Relaxed structures from a DFT study of an adatom of N on free-standing monolayer ZrNCl (β)

They can include metastable forms and reference structures, such as a clean host or a free molecule. Learned potentials proposed many of the starting structures, and made any amorphous part.

A slab (Cl54N55Zr54, net moment 1 μB), relaxed in rev-vdW-DF2:
163
Lattice="16.242 9.3773 0 -16.242 9.3773 0 0 0 22" pbc="T T F"
Cl -3.605 2.081 7.709
Cl 0.008 2.07 7.735
Cl -9.03 5.213 7.696
Cl -5.414 5.212 7.693
Cl -1.799 5.204 7.705
Cl 1.804 5.179 7.721
Cl 5.404 5.195 7.709
Cl -14.438 8.336 7.747
Cl -10.839 8.34 7.712
Cl -7.218 8.343 7.694
Cl -3.604 8.344 7.695
Cl 0.003 8.333 7.7
Cl 3.603 8.32 7.7
Cl 7.214 8.327 7.695
Cl 10.835 8.333 7.705
Cl -12.648 11.447 7.732
Cl -9.028 11.464 7.703
Cl -5.404 11.474 7.7
Cl -1.797 11.477 7.709
Cl 1.8 11.464 7.703
Cl 5.408 11.457 7.694
Cl 9.021 11.46 7.693
Cl -7.216 14.586 7.7
Cl -3.583 14.603 7.722
Cl 0.005 14.607 7.733
Cl 3.6 14.594 7.712
Cl -1.789 17.713 7.735
Zr -1.804 1.042 9.538
Zr 3.6 4.149 9.531
Zr -7.219 4.168 9.497
Zr -3.611 4.17 9.504
Zr 0 4.159 9.527
Zr 7.219 4.168 9.509
Zr -12.631 7.293 9.53
Zr -9.02 7.296 9.502
Zr -5.411 7.299 9.497
Zr -1.803 7.295 9.503
Zr 1.803 7.285 9.511
Zr 5.409 7.282 9.506
Zr 9.023 7.292 9.503
Zr 12.64 7.298 9.527
Zr -10.823 10.423 9.513
Zr -7.211 10.425 9.502
Zr -3.601 10.43 9.506
Zr 0 10.42 9.509
Zr 3.608 10.41 9.502
Zr 7.215 10.414 9.497
Zr 10.825 10.42 9.504
Zr 1.804 13.539 9.513
Zr 5.413 13.541 9.502
Zr -5.407 13.551 9.511
Zr -1.793 13.563 9.531
Zr -14.454 10.397 9.571
Zr 0.01 16.697 9.572
N -7.216 6.254 9.95
N 7.218 12.5 9.95
N -0.011 0.007 10.008
N -5.418 3.128 9.954
N -1.808 3.133 9.972
N 1.798 3.094 10.008
N 5.414 3.125 9.972
N 3.605 6.235 9.968
N 7.216 6.248 9.957
N -10.826 6.251 9.962
N -3.61 6.257 9.952
N -0.001 6.252 9.961
N 10.827 6.252 9.961
N -12.624 9.377 9.992
N -9.015 9.38 9.957
N -5.407 9.385 9.952
N -1.803 9.381 9.957
N 1.803 9.372 9.959
N 5.411 9.367 9.952
N 9.018 9.375 9.952
N 12.625 9.377 9.972
N -7.215 12.507 9.959
N -3.597 12.515 9.968
N 0 12.504 9.973
N 3.611 12.495 9.957
N 1.809 15.621 9.992
N -1.781 15.651 10.008
N -1.843 1.064 11.714
N -7.225 4.171 11.668
N -3.625 4.181 11.675
N 0 4.179 11.686
N 3.606 4.155 11.702
N 7.222 4.168 11.681
N -12.625 7.289 11.705
N -9.017 7.295 11.672
N -5.416 7.301 11.668
N -1.807 7.299 11.673
N 1.806 7.29 11.681
N 5.411 7.286 11.677
N 9.017 7.293 11.673
N 12.623 7.288 11.686
N -10.804 10.425 11.687
N -7.208 10.424 11.674
N -3.605 10.426 11.677
N 0.001 10.416 11.681
N 3.611 10.408 11.674
N 7.212 10.417 11.668
N 10.809 10.427 11.675
N -5.411 13.545 11.681
N 1.812 13.522 11.687
N 5.416 13.539 11.672
N -1.796 13.554 11.702
N -14.428 10.378 11.783
N 0.04 16.684 11.783
Zr -5.423 3.131 12.128
Zr -1.823 3.147 12.145
Zr 5.422 3.131 12.145
Zr -10.812 6.243 12.129
Zr 3.607 6.246 12.138
Zr -7.214 6.253 12.122
Zr -3.614 6.26 12.125
Zr -0.004 6.255 12.133
Zr 7.219 6.252 12.13
Zr 10.824 6.253 12.133
Zr -12.585 9.383 12.139
Zr -9.001 9.379 12.128
Zr -5.407 9.382 12.125
Zr -1.805 9.377 12.13
Zr 1.804 9.371 12.131
Zr 5.414 9.368 12.125
Zr 9.013 9.377 12.125
Zr 12.605 9.383 12.146
Zr -7.213 12.507 12.131
Zr -3.605 12.508 12.138
Zr 0 12.494 12.146
Zr 3.619 12.483 12.128
Zr 7.22 12.499 12.122
Zr 1.824 15.585 12.139
Zr 1.797 3.118 12.173
Zr -1.801 15.64 12.173
Zr -0.051 0.03 12.26
Cl -3.651 2.108 13.949
Cl -9.02 5.207 13.932
Cl -5.426 5.221 13.932
Cl -1.827 5.24 13.937
Cl 1.807 5.222 13.949
Cl 5.421 5.212 13.944
Cl 9.022 5.211 13.938
Cl -10.78 8.328 13.948
Cl -7.21 8.337 13.932
Cl -3.613 8.341 13.934
Cl -0.002 8.336 13.938
Cl 3.611 8.333 13.938
Cl 7.212 8.336 13.934
Cl 10.79 8.339 13.938
Cl 1.813 11.447 13.942
Cl -9.007 11.461 13.941
Cl -5.411 11.461 13.938
Cl -1.803 11.454 13.944
Cl 5.417 11.453 13.932
Cl 9.008 11.466 13.932
Cl 3.64 14.549 13.948
Cl -3.619 14.579 13.949
Cl -0.066 2.238 13.97
Cl 14.272 8.315 13.97
Cl -12.607 11.451 13.97
Cl 0.022 14.57 13.971
Cl -14.016 8.092 14.307
N -15.486 8.942 14.304

A slab (Cl54N55Zr54, charge -1), relaxed in r2SCAN+rVV10:
163
Lattice="16.2167 9.3627 0 -16.2167 9.3627 0 0 0 22" pbc="T T F"
Cl 8.977 5.182 7.349
Cl 14.414 8.324 7.321
Cl 3.636 14.546 7.349
Cl -3.612 2.093 7.352
Cl 0.007 2.092 7.353
Cl 3.599 2.078 7.371
Cl -8.996 5.197 7.367
Cl -5.407 5.211 7.364
Cl -1.802 5.237 7.35
Cl 1.802 5.209 7.364
Cl 5.391 5.196 7.367
Cl -14.4 8.324 7.353
Cl -10.803 8.319 7.364
Cl -7.208 8.323 7.369
Cl -3.606 8.336 7.367
Cl 0.003 8.335 7.367
Cl 3.603 8.322 7.369
Cl 7.198 8.319 7.363
Cl 10.796 8.324 7.352
Cl -9.021 11.433 7.367
Cl -5.413 11.437 7.363
Cl -1.802 11.445 7.37
Cl 1.809 11.437 7.364
Cl 5.416 11.434 7.367
Cl 9.011 11.442 7.371
Cl -3.61 14.55 7.352
Cl 0.007 14.55 7.353
Zr -1.802 1.052 9.141
Zr 12.603 7.276 9.141
Zr 0.01 16.639 9.142
Zr 1.78 1.028 9.195
Zr -7.196 4.153 9.181
Zr -3.604 4.173 9.166
Zr 0 4.173 9.166
Zr 3.592 4.153 9.181
Zr 7.196 4.154 9.176
Zr -12.602 7.276 9.166
Zr -9.003 7.277 9.181
Zr -5.404 7.289 9.181
Zr -1.802 7.295 9.176
Zr 1.8 7.289 9.181
Zr 5.4 7.277 9.181
Zr 8.998 7.276 9.165
Zr -10.824 10.397 9.182
Zr -7.215 10.4 9.181
Zr -3.602 10.417 9.181
Zr -0.001 10.416 9.181
Zr 3.611 10.4 9.181
Zr 7.22 10.397 9.181
Zr 10.833 10.39 9.194
Zr -5.416 13.517 9.165
Zr -1.801 13.549 9.194
Zr 1.813 13.517 9.166
Zr 5.417 13.517 9.176
N -5.397 3.117 9.625
N 1.793 3.116 9.626
N 5.396 3.115 9.63
N -1.802 3.162 9.593
N -10.798 6.234 9.626
N -7.2 6.239 9.632
N 3.597 6.238 9.632
N 7.194 6.233 9.625
N 10.774 6.22 9.591
N -3.603 6.257 9.625
N 0 6.257 9.626
N 12.636 9.349 9.611
N 16.193 9.349 9.611
N -12.621 9.357 9.626
N -9.016 9.358 9.632
N -5.406 9.37 9.632
N -1.802 9.373 9.63
N 1.803 9.37 9.632
N 5.412 9.358 9.632
N 9.017 9.357 9.625
N -7.221 12.476 9.625
N -3.604 12.493 9.625
N 0.001 12.493 9.625
N 3.617 12.476 9.625
N 7.217 12.478 9.63
N -1.802 15.632 9.61
N 1.839 15.583 9.592
N 1.785 1.031 11.348
N -1.803 1.106 11.269
N -7.198 4.155 11.347
N -3.607 4.174 11.336
N 0.004 4.174 11.336
N 3.594 4.155 11.347
N 7.198 4.156 11.344
N 12.554 7.248 11.268
N -12.6 7.279 11.336
N -9.003 7.278 11.348
N -5.405 7.289 11.348
N -1.802 7.292 11.344
N 1.801 7.289 11.348
N 5.4 7.278 11.348
N 8.995 7.279 11.335
N -10.822 10.398 11.347
N -7.213 10.4 11.348
N -3.603 10.415 11.347
N -0.001 10.414 11.347
N 3.61 10.4 11.348
N 7.218 10.398 11.347
N 10.827 10.394 11.347
N -5.415 13.514 11.335
N -1.801 13.543 11.347
N 1.811 13.514 11.336
N 5.415 13.518 11.344
N 0.058 16.611 11.268
Zr -1.802 3.132 11.771
Zr 1.786 3.098 11.794
Zr 5.395 3.114 11.797
Zr -10.808 6.238 11.795
Zr -7.2 6.236 11.799
Zr -3.602 6.246 11.795
Zr -0.001 6.246 11.795
Zr 3.597 6.236 11.799
Zr 7.204 6.238 11.795
Zr 10.801 6.236 11.77
Zr 12.711 9.305 11.822
Zr 16.118 9.306 11.822
Zr -12.641 9.36 11.794
Zr -9.018 9.36 11.799
Zr -5.404 9.372 11.799
Zr -1.802 9.375 11.797
Zr 1.8 9.372 11.799
Zr 5.414 9.359 11.799
Zr 9.037 9.36 11.793
Zr -7.212 12.483 11.794
Zr -3.592 12.509 11.793
Zr -0.011 12.509 11.794
Zr 3.608 12.483 11.795
Zr 7.218 12.477 11.797
Zr 10.827 12.461 11.794
Zr 1.812 15.599 11.77
Zr -1.801 15.718 11.823
N -1.801 17.683 12.946
Cl -3.571 2.068 13.595
Cl -0.033 2.068 13.596
Cl 3.594 2.075 13.61
Cl -9.002 5.197 13.608
Cl -5.398 5.201 13.607
Cl -1.801 5.213 13.602
Cl 1.795 5.201 13.607
Cl 5.398 5.197 13.608
Cl 8.999 5.195 13.601
Cl -10.815 8.317 13.607
Cl -7.207 8.323 13.609
Cl -3.603 8.33 13.608
Cl 0 8.33 13.608
Cl 3.603 8.322 13.609
Cl 7.211 8.316 13.607
Cl 10.837 8.299 13.595
Cl -9.016 11.439 13.607
Cl -5.408 11.449 13.607
Cl 1.805 11.449 13.607
Cl 5.413 11.439 13.608
Cl 9.019 11.438 13.61
Cl -1.802 11.454 13.61
Cl -3.61 14.601 13.595
Cl 0.005 14.599 13.596
Cl 3.614 14.558 13.602
Cl 1.774 17.662 13.596
Cl 14.415 8.325 14.679

A slab (Cl54N55Zr54, charge -1), relaxed in rev-vdW-DF2:
163
Lattice="16.242 9.3773 0 -16.242 9.3773 0 0 0 22" pbc="T T F"
Cl -5.42 5.21 7.734
Cl -1.805 5.215 7.733
Cl 1.811 5.21 7.734
Cl 5.425 5.209 7.739
Cl -10.848 8.332 7.749
Cl -7.23 8.334 7.735
Cl -3.612 8.341 7.736
Cl 0.002 8.341 7.736
Cl 3.621 8.334 7.735
Cl 7.239 8.332 7.749
Cl -12.638 11.454 7.746
Cl -9.033 11.458 7.738
Cl -5.415 11.465 7.748
Cl 1.806 11.465 7.748
Cl 5.424 11.458 7.738
Cl 9.029 11.454 7.746
Cl 7.208 14.586 7.739
Cl -0.001 2.079 7.755
Cl 9.039 5.217 7.76
Cl 10.847 8.33 7.782
Cl 14.437 8.338 7.801
Cl -1.805 11.471 7.767
Cl 12.634 11.457 7.755
Cl -3.601 14.596 7.794
Cl -0.009 14.596 7.794
Cl 3.593 14.595 7.76
Cl 1.786 17.708 7.782
Zr -5.42 7.298 9.546
Zr -1.805 7.302 9.547
Zr 1.811 7.299 9.546
Zr -1.805 1.047 9.587
Zr 1.797 1.038 9.572
Zr -7.222 4.168 9.551
Zr -3.612 4.175 9.55
Zr 0.003 4.175 9.55
Zr 3.613 4.168 9.551
Zr -9.038 7.292 9.554
Zr 5.429 7.292 9.554
Zr 9.049 7.289 9.583
Zr -10.838 10.415 9.559
Zr -7.225 10.418 9.551
Zr -3.609 10.428 9.563
Zr -0.001 10.428 9.562
Zr 3.616 10.417 9.551
Zr 7.229 10.415 9.559
Zr 10.836 10.416 9.572
Zr -9.02 13.544 9.557
Zr -5.409 13.546 9.581
Zr 1.8 13.546 9.581
Zr 5.411 13.544 9.557
Zr -1.805 13.563 9.635
Zr -3.576 16.661 9.644
Zr -0.033 16.661 9.643
Zr 3.584 16.667 9.583
N -0.003 0.014 10.047
N -5.416 3.131 10.004
N -1.805 3.147 10.004
N 1.807 3.131 10.004
N -7.228 6.254 9.996
N -3.613 6.261 9.993
N 0.003 6.261 9.993
N 3.618 6.254 9.996
N 7.233 6.252 10.012
N -12.64 9.375 10.022
N -9.035 9.373 10.001
N -5.42 9.377 9.998
N -1.805 9.378 10.005
N 1.811 9.378 9.997
N 5.426 9.373 10.001
N 9.03 9.375 10.022
N 12.635 9.392 10.047
N -10.83 12.5 10.003
N -7.232 12.493 10.003
N -3.62 12.499 10.03
N 0.011 12.499 10.03
N 3.623 12.493 10.002
N 7.22 12.5 10.003
N 5.4 15.629 10.012
N -5.397 15.626 10.053
N -1.805 15.624 10.076
N 1.788 15.626 10.052
N -1.805 1.08 11.75
N 1.819 1.062 11.745
N -7.226 4.175 11.722
N -3.616 4.183 11.718
N 0.007 4.183 11.718
N 3.616 4.175 11.722
N 7.212 4.168 11.727
N -9.031 7.292 11.724
N -5.422 7.29 11.716
N -1.805 7.29 11.718
N 1.812 7.29 11.716
N 5.421 7.292 11.724
N -10.83 10.42 11.73
N -7.229 10.407 11.718
N -3.614 10.395 11.732
N 0.005 10.395 11.732
N 3.62 10.407 11.718
N 7.221 10.42 11.73
N 10.814 10.439 11.745
N -5.443 13.528 11.732
N 1.834 13.528 11.732
N 5.421 13.545 11.727
N -12.637 7.296 11.753
N 9.028 7.296 11.753
N 12.616 7.336 11.821
N -1.805 13.473 11.802
N 0.016 16.714 11.821
Zr 0.018 0.034 12.215
Zr -5.421 3.144 12.178
Zr 1.812 3.144 12.177
Zr 5.415 3.126 12.177
Zr -1.805 3.151 12.174
Zr 7.225 6.25 12.184
Zr -7.226 6.255 12.17
Zr -3.613 6.26 12.168
Zr 0.004 6.26 12.168
Zr 3.616 6.255 12.17
Zr -12.633 9.378 12.196
Zr -9.028 9.375 12.175
Zr -5.421 9.372 12.173
Zr -1.805 9.372 12.181
Zr 1.812 9.372 12.173
Zr 5.419 9.375 12.175
Zr 9.024 9.378 12.197
Zr 12.615 9.411 12.215
Zr -7.224 12.495 12.177
Zr -3.616 12.484 12.211
Zr 0.006 12.484 12.21
Zr 3.614 12.495 12.177
Zr 7.217 12.504 12.177
Zr -5.401 15.624 12.225
Zr 1.792 15.624 12.224
Zr 5.408 15.627 12.184
Zr -1.804 15.622 12.453
Cl 3.622 2.103 13.998
Cl -3.641 2.169 14.005
Cl 0.032 2.169 14.005
Cl -9.02 5.212 13.99
Cl -5.424 5.224 13.985
Cl -1.805 5.225 13.985
Cl 1.814 5.224 13.985
Cl 5.41 5.212 13.99
Cl 8.985 5.2 14.003
Cl -10.817 8.34 13.999
Cl -7.227 8.324 13.986
Cl -3.617 8.313 13.989
Cl 0.008 8.313 13.989
Cl 3.617 8.324 13.986
Cl 7.207 8.34 13.999
Cl -14.417 8.366 14.035
Cl 10.807 8.367 14.036
Cl -5.454 11.402 13.994
Cl -1.805 11.385 14.026
Cl 1.845 11.402 13.994
Cl -9.031 11.455 13.991
Cl 5.421 11.455 13.991
Cl 9.011 11.48 13.998
Cl -3.793 14.39 14.041
Cl 0.183 14.391 14.041
Cl 3.647 14.577 14.003
N -1.804 16.552 14.215
Cl 14.437 8.875 14.267
